With DD-RSH-CAM, we obtain for a Zn-site vacancy (V_Zn) in zinc gallium aluminum selenide Zn₃GaAlSe₆ in R3 an E(-/2-) - E_VBM of 1.86 eV and an E_CBM - E(-/2-) of 1.26 eV.

With r2SCAN+U, we obtain for MnZrB₂O₆ (0001) in R3̄ (top layer a half-occupied layer of Mn, then BO₃, from the bulk band edges) a conduction band minimum below the vacuum level of 1.3 eV.

Calculations on a (112̄0)-oriented surface of rhodium tin boride Rh₆Sn₅B₂ in P6̄2m (top layer Sn, then 2 Sn and, on the other side, top layer Sn₂B₂, then 4 Rh) with r²SCAN yield an average surface energy of 1.20 J/m² and an average isotropic surface stress (positive = tensile) of 0.3 N/m.

With r²SCAN, we obtain for interstitial H diffusion in β-Ga₂O₃ in C2/m (charge state +1) a migration barrier E_m in the [0 1 0] direction of 0.34 eV, a diffusion barrier in the (0 0 1) plane (upper limit) of 1.13 eV and an upper bound for the barrier height of long-range 3-D migration of 1.29 eV.

With r2SCAN with HSE06 band edges, we obtain for vanadium incorporated on the Zn sublattice in zinc indium gallium oxide ZnInGaO₄ in R3m (remark: further charges may be stable) an emission linewidth at 300 K for hole capture by the +2 charge state of 0.68 eV.

With HSE06, we obtain for a (010)-oriented surface of indium gallium nitride InGa₃N₄ in Cm (top layer InGa₃N₄, then InGa₃N₄, from the bulk band edges) an ionization potential of 6.0 eV.

With r2SCAN with HSE06 band edges, we obtain for a H interstitial defect (Hᵢ) in yttrium molybdenum oxide Y₂Mo₃O₁₂ in P4̄2₁m (growth conditions giving the lowest defect formation energy) (remark: further charges may be stable) a formation energy for E_F in the middle of the band gap of 0.13 eV.

With r2SCAN with HSE06 band edges, we obtain for Eu incorporated on the Hf sublattice (Eu_Hf) in OII-HfO₂ (growth conditions giving the lowest defect formation energy) a ΔE_f(q = 0) with the Fermi energy at the VBM of 2.51 eV, a ΔE_f(q = -1) with the Fermi energy at the VBM of 3.44 eV, a ΔE_f(q = -2) with the Fermi energy at the VBM of 7.34 eV and a ΔE_f(q = -3) with the Fermi energy at the VBM of 12.61 eV.

With r²SCAN, we obtain for Co migration by the interstitial mechanism in ZnO in P63mc (wurtzite, charge +2, unpaired electrons: 3) an E_mig within the (0 0 1) plane of 0.56 eV and an upper bound for the barrier height of long-range 3-D migration of 0.71 eV.

With r²SCAN, we obtain for a (100)-oriented surface of strontium yttrium indium sulfide Sr₂YInS₅ in Cmc2₁ (top layer a half-occupied layer of Sr₂YInS₅, then Sr₂YInS₅, from the bulk band edges) a conduction band minimum below the vacuum level of 3.1 eV.

With r2SCAN+rVV10, we obtain for Mg₃Si₂O₉H₄ in P6₃cm a monolayer strain on release from the crystal of 0.3 %, an interlayer spacing in the crystal of 7.22 angstrom and a closest atomic contact between neighboring layers of 2.06 angstrom.

Calculations on the (001) surface of Al2(B3O7)(OH) in Pnma (ending in O over 2 Al, from the bulk band edges) with HSE06 yield a conduction band minimum below the vacuum level of 1.5 eV.